- amorphous indium zinc oxide with an atomic In:Zn ratio of 2:1, O atom (neighbours In at 2.17 Å (which has 5 O), In at 2.18 Å (4 O), In at 2.26 Å (6 O), In at 2.30 Å (6 O); 3.77 Å from the defect) at an O vacancy (charge 0; the missing O was bonded to 2 In and 1 Zn; nearest metals In at 1.5 Å, In at 1.9 Å, Zn at 2.1 Å, Zn at 3.6 Å and In at 3.6 Å): LAK ΔSCF on r²SCAN geometries (remark: not checked against measurements; a learned potential made the glass; includes a lasting rearrangement of the glass) E_B(O 1s) − ⟨E_B(O 1s, defect-free film)⟩ -0.26 eV